Q: What does HISS give for a regular Si-O bond near the interface of SiO2-covered Si0.5Ge0.5(001) strained to the Si lattice constant (0.8 Å into the amorphous SiO2 from interface 1, total charge 0, reaction: among the atoms of Si-O + H2O, a step that breaks O-H and forms Si-O, Si-O and O-H) (remark: one path at one site in one model; not checked against measurements)?
A: The formation energy of the initial state from the neutral site and gas-phase H2O is -0.13 eV and the formation energy of the final state from the neutral site and gas-phase H2O is 1.33 eV.

Task: estimate the HISS result for O-vacancy defect near the interface of an amorphous La2O3 film on amorphous SiO2 (1.2 Å into the amorphous SiO2 from interface 1, total charge 0, reaction: Si-Si + H2O → Si-OH + H-Si) (remark: one path at one site in one model; the reactants have a lower arrangement; not checked against measurements).
Answer: formation energy of the initial state from the neutral site and gas-phase H2O -0.13 eV